Task: estimate the r²SCAN result for HfZrC2 (space group P3m1).
Answer: formation energy from the elements -1.01 eV per atom

Q: What does AM05 give for Cr2N (space group P42/mnm)?
A: The mean density of states in a window of roughly ±0.2 eV centred on E_F is 1.184 states/eV per atom.

Task: estimate the HSE12 result for Fe6InSb (space group P4/mmm) (+3.6% biaxial strain in the (001) plane) (remark: doubtful).
Answer: average volume per atom 15.1 Å³/atom

Task: estimate the r²SCAN result for TiTa2VC4 (space group R3m).
Answer: ρ 10.17 g cm⁻³, mean nearest-neighbour distance 2.171 Å, a-axis lattice constant 3.093 Å, c 30.10 Å and mean distance between the vanadium site and the 6 closest atoms 2.132 Å